Calculated properties

- AsTe [Fm$\bar{3}$m]: PET-OMat-S (machine-learned potential) formation energy per atom 0.08 eV/atom
- Hf$_4$InGaC$_2$ [R$\bar{3}$m], (2+2) SL: PBEsol formation energy per atom -0.77 eV/atom